1. tetragonal VTiBa2O6 (I4mm, tetragonal): DFT (r2SCAN) V/N 12.8 Å3/atom
2. trigonal MoP3S2 (P-3m1, trigonal): r2SCAN+rVV10 V/N 19.6 Å3/atom